Within r²SCAN+rVV10, AgCuPtS2 (Cmc21) is found to have a theoretical smallest direct band-gap energy Eg,dir of 1.12 eV.